Simulation summary

Task: estimate the rev-vdW-DF2 result for Ru(acac)3 adsorbed on Al-terminated RuAl(100) precovered with 11.2 H per nm² (1.61 nm² cell, acac: acetylacetonate) (remark: this method missed its lab check on clean surfaces).
Answer: adsorbate binding energy (negative = attractive) -5.05 eV and change in E$_{ads}$ with respect to the pristine surface (positive = less strongly bound) -1.57 eV

Task: estimate the r2SCAN+rVV10 result for one Ir adatom on strained Al(111) (ε$_{xx}$ = ε$_{yy}$ = +3%) (remark: not checked against measurements; the adatom is metastable, as it's lower once it enters or rearranges the surface; it's partly embedded in the top layer).
Answer: E$_{d}$ (hopping, easiest direction) 0.556 eV and E$_{a}$ (exchange mechanism, adatom with surface atom) 0.023 eV

Task: estimate the result of a mean-field microkinetic model on RPBE//rev-vdW-DF2 (worse than guessing on published processes) for thermal ALD of W on W(110) from WCl6, then NH3 (doses: 10 Pa for 2 s then 100 Pa for 10 s, with 5 s purges) (remark: this model missed its lab check; saturation is unsure, as dense layers rebuild the surface; no growth of W, with solid WCl2 favoured; that may be false, as this functional puts deposition too far uphill).
Answer: net W atom uptake per ALD cycle at 100 °C 0.00 atoms/nm² and net W atom uptake per ALD cycle at 200 °C 0.00 atoms/nm²

Q: What does r²SCAN give for interstitial C near the interface of nitrided SiO2 on the polar faces of 4H-SiC (5.9 Å into the 4H-SiC from interface 1, the Si face, (0001), of 4H-SiC against nitrided SiO2, bonded to 1 C + 2 Si at charge +2, bonded to 1 C + 3 Si at charge -2, Fermi level at the VBM of 4H-SiC, against graphite) (remark: one site in one model; not checked against measurements)?
A: The E$_{f}$ (q = +2) is 4.55 eV, the E$_{f}$ (q = +1) is 5.15 eV and the E$_{f}$ (q = 0) is 6.38 eV.

Task: estimate the r²SCAN result for amorphous SrTiO$_{3}$ with one added Ni atom (ground-state site in each structural model, averaged over models) (remark: not checked against measurements; a learned potential made the glass).
Answer: charge-state transition level (3+/2+) referenced to the VBM 0.52 eV, charge-state transition level (2+/1+) referenced to the VBM 2.20 eV and charge-state transition level (1+/0) referenced to the VBM 2.85 eV

Q: What does HSE give for interstitial O near the interface of amorphous HfO2 on amorphous InGa3Zn2O8 (1.0 Å into the amorphous InGa3Zn2O8 from interface 2, bonded to 1 Hf + 1 In + 2 O at charge +2, bonded to 2 Hf + 1 In at charge -2) (remark: one site in one model; the defect moves or rebonds away from this site)?
A: The total spin magnetization in charge state -1 is 1 μB, the shortest bond distance from the O atom, to a neighbouring Hf, charge state -1 is 2.043 Å, the net atomic charge on the O atom from IAO population analysis, charge state -1 is -0.91 e and the maximum on-site spin moment from Hirshfeld partitioning, on O, charge state -1 is 0.56 μB.

Q: What does RPBE-D3//r2SCAN+rVV10 give for CO on clean α-Al$_{2}$O$_{3}$(1$\bar{1}$02) (associative (non-dissociative) adsorption at 0.82 nm⁻²)?
A: The electronic adsorption energy ΔE$_{ads}$, exothermic negative is -0.60 eV.

Q: What does r²SCAN give for a Hf–Na defect pair (Hf$_{Si}$–Na$_{i}$) in α-quartz SiO$_{2}$ (total spin moment of 1 μB in the 0 charge state and 0 μB in the -1 charge state) (remark: one charge is never the lowest (negative U); such energies were too low in their lab check)?
A: The vertical defect-to-conduction-band transition energy, initial charge -1 is 4.42 eV and the vertical photoluminescence energy for hole capture at charge -1 is 2.19 eV.

Task: estimate the DD-PBE0 on HSE06 geometries result for Sn on Ga's site next to a vacancy of N in wurtzite GaN in P63mc (charge +1, spin 1/2, about C1 symmetry).
Answer: total spin-up minus spin-down population of the Ga atoms 0.51 electrons, total spin-up minus spin-down population of the N atoms 0.37 electrons and total spin-up minus spin-down population of the Sn atoms 0.12 electrons

Task: estimate the LAK on r2SCAN geometries result for an O atom (bonded to 2 Ga and 1 Zn at 1.81 to 2.07 Å) in amorphous Ga-Zn oxide (Ga:Zn = 5:1) (defect-free, quenched sample 8) (remark: such values missed their lab check; a learned potential made the glass).
Answer: oxygen-17 quadrupolar coupling C_Q 4.33 MHz

Q: What does PBEsol on HSE06 geometries give for a C–vacancy defect pair (C$_{B}$–V$_{N}$) in h-BN (at the measured lattice, charge -1, spin 1/2, about C1 symmetry, nucleus: B with 2 N at 1.41 to 1.45 Å and 1 C at 1.55 Å, 1.55 Å from the atom with the most spin) (remark: this charge is never the stable one)?
A: The isotropic ¹¹B hyperfine coupling constant is -13.2 MHz, the ¹¹B anisotropic hyperfine constant b (A∥ = a + 2b) is 3.54 MHz, the ¹¹B nuclear quadrupole coupling eQV_zz/h is 3.69 MHz and the net spin within the atom's Voronoi cell is 0.071 electrons.

Task: estimate the B2GP-PLYP-D3(BJ)//ωB97X-D3(BJ) result for the gas-phase dissociative electron attachment e⁻ + InCl2(hfac) → InCl(hfac) + Cl⁻ (hfac: hexafluoroacetylacetonato) (remark: not checked against measurements).
Answer: thermochemical threshold E$_{th}$(0 K) 0.31 eV

Q: What does LAK on r2SCAN geometries give for an O atom (bonded to 2 In and 1 Ga; 3.21 Å from the defect) at an O vacancy (charge 0; the missing O was bonded to 1 In and 2 Ga; nearest metals Ga at 1.5 Å, In at 2.1 Å, Ga at 2.1 Å, In at 3.0 Å and In at 3.5 Å) in amorphous In-Ga-O with In:Ga = 2:1 (remark: such values missed their lab check; a learned potential made the glass)?
A: The oxygen-17 quadrupolar coupling C_Q is 4.83 MHz.

Task: estimate the PBEsol on HSE06 geometries result for a Sr–vacancy defect pair (Sr$_{Zr}$–V$_{O}$) in monoclinic ZrO$_{2}$ (charge -1, spin 1/2, on the O site with 3 Zr at a mean 2.09 Å, about C1 symmetry, nucleus: Zr with 6 O at 2.00 to 2.28 Å, 3.59 Å from the atom with the most spin) (remark: not checked against measurements; the sign means little, as η is near 1).
Answer: quadrupolar coupling constant of ⁹¹Zr -47.2 MHz

Q: What does r2SCAN-D4/SMD//B3LYP-D4 give for H3O⁺-mediated Nb–O bond hydrolysis in NbO(OH)2–ONbO(OH)2 (Nb2O5 cluster model) in aqueous solution (3 further explicit waters, etchant at 1 mol/L, hydrolysis) (remark: this method missed its lab check; the metal has fewer neighbors than in many solids, so may react far more easily than its film; the metal may hold too few waters; ωB97M-V's barriers on metals are below measured ones; forms with a further bridge, which can be much lower, were left out)?
A: The effective activation Gibbs energy at 25 °C (maximum rise above the lowest preceding minimum, reactants included) is 28.6 kJ mol⁻¹ and the log₁₀(k$_{TST}$/s⁻¹) per bond (25 °C, [etchant] = 1 M) is 7.8.

Q: What does HSE give for Si in an interstitial position (Si$_{i}$) in ordered GeSe$_{0.25}$S$_{0.75}$ in P$\bar{1}$ (atomically ordered alloy) (remark: a charge may not be stable; a lower state may be missing; this method missed its lab check)?
A: The charge-state transition level (4+/2+) referenced to the VBM is 0.18 eV and the charge-state transition level (4+/2+) under the CBM is 1.46 eV.

Q: What does LAK on r2SCAN geometries give for an O atom (bonded to 2 In and 1 Ga at 1.82 to 2.05 Å) in amorphous 3:2:1 indium-gallium-zinc oxide (quenched structure 8, no defects) (remark: such values missed their lab check; a learned potential made the glass)?
A: The oxygen-17 quadrupolar coupling C_Q is 4.12 MHz.

Task: estimate the RPBE//r2SCAN+rVV10 result for the etch step (*C)2(*CH)CH + Br(g) → (*C)2(*CH)C• + HBr(g) (Br• taking H) on C(100)-(2×1):H diamond, singly H-terminated dimer atoms (1.01 nm² supercell) (remark: not checked against measurements; the gas has taken charge in one state, which semilocal DFT tends to put too low; without the halogen atom's spin-orbit coupling).
Answer: E$_{ads}$ of the reactant prior to reaction (more negative = stronger binding) -0.52 eV

Q: What does RPBE on r2SCAN geometries give for a substitutional Rh impurity at the C site (Rh$_{C}$) in TaC in Fm$\bar{3}$m (chemical potentials bounded by the elemental phases or spontaneous vacancy formation, competing compounds not considered) (remark: not checked against measurements)?
A: The defect formation energy of dissolved Rh, Ta-rich chemical potentials, bulk Rh reference is 3.57 eV and the defect formation energy of dissolved Rh, C-rich chemical potentials, bulk Rh reference is 3.99 eV.

Q: What does GGA-PBEsol give for Gd-doped polar orthorhombic HfO$_{2}$ (Pca2₁) with Gd on 12.5% of cation sites and charge-compensating vacancies on 3.12% of O sites (lattice-matched to the polar phase's (111) plane under 0% biaxial strain, own minimum-energy orientation, cation disorder from a single Hf$_{28}$Gd$_{4}$O$_{62}$ SQS) (remark: not checked against measurements)?
A: The shortest axis of the pseudocubic unit cell is 5.072 Å, the b$_{pc}$ (a$_{pc}$ ≤ b$_{pc}$ ≤ c$_{pc}$) is 5.121 Å and the longest edge of the pseudocubic cell is 5.244 Å.

Task: estimate the r²SCAN result for an O atom (bonded to 3 In and 1 Ga; 3.99 Å from the defect) at interstitial H (charge -1; as H on metal; nearest metals In at 1.7 Å, Ga at 2.4 Å, Ga at 2.9 Å, In at 2.9 Å and In at 3.2 Å) in amorphous 3:1:1 indium-gallium-zinc oxide (remark: not checked against measurements; a learned potential made the glass; usually not the lowest form at this charge; without the cell's charged background, about 0.2 eV higher per unit of positive charge; with the core hole its sign may differ).
Answer: initial-state O 1s core-level shift (CLS) from the mean O binding energy in the defect-free film 0.20 eV and initial-state O 1s core-level binding energy shift relative to the same atom in the defect-free structure -0.04 eV

Task: estimate the r2SCAN+rVV10 result for an F atom (in F5Mo; bonded to Mo, and to In of the surface; F-Mo 1.95 Å, F-surface In 2.23 Å) of reacted MoF6 (split into F5MoO (with O from the slab, on In) and F (on In)) on fluorinated (111)-oriented bixbyite In$_{2}$O$_{3}$ surface with 3.4 μ-F per nm² (surface coverage 0.56 nm⁻²) (remark: other products may be lower).
Answer: vertical distance above the highest heavy atom of the adsorbate-free surface 0.8 Å

Task: estimate the HISS result for H interstitial in an amorphous In-Ge mixed oxide (In:Ge = 5:1 by moles of metal) (remark: a learned potential made the glass; not checked against measurements).
Answer: site-to-site standard deviation of the charge transition level ε(+1/-1) with the -1 state restricted to the hydride 0.22 eV

Task: estimate the PBEsol on HSE06 geometries result for a substitutional Ir impurity at the Hf site (Ir$_{Hf}$) in monoclinic HfO$_{2}$ (charge 0, spin 1/2, about C1 symmetry, nucleus: O with 1 Ir at 2.13 Å and 3 Hf at 2.17 to 2.32 Å, 2.13 Å from the atom with the most spin).
Answer: a$_{iso}$(¹⁷O) -6.54 MHz, ¹⁷O dipolar hyperfine coupling T (A∥ = a$_{iso}$ + 2T) -3.50 MHz, nuclear quadrupole coupling constant of ¹⁷O -4.08 MHz and net spin within the atom's Voronoi cell 0.021 electrons